{"formula": "alpha-alumina", "case": "O vacancy next to Ga replacing Al, charge -1, spin 1/2, about C1 symmetry, nucleus: O with 4 Al at 1.85 to 2.02 Å, 2.96 Å from the atom with the most spin", "xc": "r²SCAN on HSE06 geometries", "remark": "in a test radical the isotropic part was over 25% off the all-electron value", "isotropic ¹⁷O hyperfine coupling a [MHz]": -45.0, "axial ¹⁷O hyperfine coupling b (A∥ = a + 2b) [MHz]": -5.96}
{"formula": "ZnF₂(110) with a single ZnF₂ unit added", "case": "ligand transfer F* + SiCl2(CH3)2 → Cl* + SiFCl(CH3)2, which hands Cl to the added Zn atom (originally bonded to 5 F), 1.65 nm² cell", "xc": "r²SCAN+rVV10", "remark": "not checked against measurements", "adsorption energy before reaction (negative if bound) [eV]": -1.05, "reaction energy (from the separated reactants to the adsorbed products, before desorption) [eV]": -1.78, "reaction energy (from the separated reactants to the separated products, in the surface's lowest form found) [eV]": -0.88}
{"formula": "monoclinic ZrO2(010) between TiN(001) electrodes with 5.5 more O per nm²", "case": "F on O's site (2.0 Å into the monoclinic ZrO2(010) from the electrode's outer plane; nearest its centre are F at 0.0 Å, Ti at 2.1 Å and Zr at 2.1 Å) in a stack", "xc": "PBEsol on r²SCAN geometries", "remark": "atoms' shifts narrowly missed their lab check; one small model of the interface", "initial-state N 1s binding-energy shift caused by the defect (one atom 3.5 Å from the defect's centre) [eV]": 0.08, "initial-state Zr 3d binding-energy shift caused by the defect (one atom 3.5 Å from the defect's centre) [eV]": 0.03}
{"formula": "C-type yttrium oxide", "case": "Y vacancy, on the Y site with 6 O neighbours at a mean 2.28 Å, net spin 3 μB at charge +2 and 2 μB at charge +1", "xc": "r2SCAN", "remark": "the spin is unsure; one charge would lose its carrier to a band", "mass-weighted displacement ΔQ between the charge states (+2/+1) [amu^½ Å]": 1.96, "largest displacement of an atom between the charge states (+2/+1) [Å]": 0.08}
{"formula": "cubic gallium phosphide (GaP)", "sg": "F-43m", "case": "N replacing P at the coherent twin interface with (111) twin plane, a rotation twin, charge 0, relative to its site in the bulk", "xc": "HSE06 on r²SCAN geometries (VASP)", "remark": "not checked against measurements", "site energy (1.2 Å from the fault's middle towards the cation face, in hexagonal stacking) [eV]": 0.005, "site energy (2.0 Å from the fault's middle towards the anion face, in cubic stacking) [eV]": 0.015, "site energy (5.1 Å from the fault's middle towards the anion face, in cubic stacking) [eV]": 0.001}
{"formula": "beta-gallium oxide", "sg": "C2/m", "case": "Au replacing Ga, on the Ga site with 6 O neighbours at a mean 2.00 Å, net spin 1 μB at charge -1 and 0 μB at charge -2", "xc": "HSE06", "remark": "it has rearranged away from the named sites", "transition level above valence band (-1/-2) [eV]": 3.61, "transition level below conduction band (-1/-2) [eV]": 0.60}
{"formula": "a-GaZnO (Ga:Zn = 2:1)", "case": "O atom (bonded to 1 Ga and 3 Zn; 3.05 Å from the defect) at interstitial H (charge +1; as a hydroxyl; nearest metals Ga at 2.3 Å, Zn at 2.6 Å, Zn at 2.6 Å, Ga at 3.0 Å and Zn at 3.3 Å)", "xc": "LAK on r²SCAN geometries", "remark": "such values missed their lab check; a learned potential made the glass", "quadrupole coupling C_Q of ¹⁷O [MHz]": -1.17}
{"formula": "NH₂/NH-terminated β-Si₃N₄(0001) (6.0 and 6.0 nm⁻², respectively)", "case": "reaction N-InMe(NH2)* + NH3 → N-In(NH2)2* + CH4 (co-reactant's ligand exchange; following N-H* + InMe3 → N-InMe2* + CH4 and then N-InMe2* + NH3 → N-InMe(NH2)* + CH4; the grafted In is bonded to one N and two NH2 of the surface), 1.50 nm² cell", "xc": "RPBE//r²SCAN+rVV10", "remark": "not checked against measurements", "adsorption energy before reaction (negative if bound) [eV]": -0.09, "reaction energy (from the separated reactants to the separated products) [eV]": -0.44, "reaction energy (from the separated reactants to the adsorbed products, before desorption) [eV]": -0.40, "desorption energy of the gaseous product [eV]": -0.04}